{"formula": "V5Pd", "sg": "C2/m", "case": "(100) surface, 8.9 Å film", "xc": "HSE06", "work function φ [eV]": 3.98}
{"formula": "SrScHfPt2", "sg": "I-4m2", "case": "(100) surface, 6.8 Å film", "xc": "mBEEF", "work function φ [eV]": 3.54}
{"formula": "(110) CuZr2 surface", "sg": "I4/mmm, no. 139", "case": "4.5 Å slab", "xc": "r2SCAN", "work function φ [eV]": 3.94}
{"formula": "(101) Cu2GaLa2 surface", "sg": "P4/mbm, no. 127", "case": "5.2 Å slab", "xc": "r2SCAN+D4", "work function φ [eV]": 2.52}
{"formula": "(0001) Br6Cs2Ta surface", "sg": "P-3m1, no. 164", "case": "6.3 Å slab", "xc": "WC", "work function φ [eV]": 3.36}
{"formula": "GaMn3", "case": "(10-10) film, about 9 Å thick, with zinc in place of the outermost gallium", "xc": "HSE06", "remark": "doubtful: the cells may be in different spin or electronic states, so their differences needn't come from the stated change", "work function φ [eV]": 4.52}
{"formula": "(110) CrFeSb4 surface", "sg": "P2/m, no. 10", "case": "11.1 Å slab", "xc": "r2SCAN", "work function φ [eV]": 4.64}
{"formula": "(100) AlCuPt2 surface", "sg": "I4/mmm, no. 139", "case": "6.0 Å slab", "xc": "r2SCAN+SOC", "work function φ [eV]": 4.98}
{"formula": "Ba2Pt", "sg": "R-3m", "case": "(11-20) surface, 9.0 Å film", "xc": "r2SCAN", "work function φ [eV]": 2.27}
{"formula": "(110) Br2Cs2I4Ta surface", "sg": "C2/m, no. 12", "case": "19.3 Å slab", "xc": "vdW-DF2", "work function φ [eV]": 4.05}
{"formula": "(100) CaGa2Sn surface", "sg": "Pnma, no. 62", "case": "10.7 Å slab", "xc": "r2SCAN", "work function φ [eV]": 3.72}
{"formula": "(311) Pt3V surface", "sg": "Pm-3m, no. 221", "case": "5.8 Å slab", "xc": "r2SCAN", "remark": "doubtful", "work function φ [eV]": 4.93}